DFT results

With transition-state theory on optB88-vdW//r²SCAN+rVV10, we obtain for tricarbonyl(trimethylenemethane)ruthenium adsorbed on a full inhibitor layer of 3-hexyne (bound by hexyne + H* → C6H11*; 3.1 per nm²) on TiN(111), with a full layer of O in the places of the next N, and H on one O in three (1.62 nm² cell) (remark: not checked against measurements; with estimated vibrations) a log10(k_des/s⁻¹) for molecular desorption at 150 °C of 12.4.
Calculations on H2 adsorbed on methylated amorphous SiO2 (a model of SiOCH), with 2.8 Si-CH3 and 1.4 OH per nm², carrying the product of O-H* + Mo(C6H6)2 → O-Mo(C6H6)(C6H6·H)* (1.45 nm² periodic slab model) with transition-state theory on HSE06-D3(BJ)//r²SCAN+rVV10 (remark: not checked against measurements; one patch of a glass that a learned potential made; the slab may have a lower form) yield a log10(k_des/s⁻¹) for molecular desorption at 150 °C of 12.6, a log10(k_des/s⁻¹) for molecular desorption at 250 °C of 12.6, a log10(k_des/s⁻¹) for molecular desorption at 350 °C of 12.6 and a log10(k_des/s⁻¹) for molecular desorption at 450 °C of 12.6.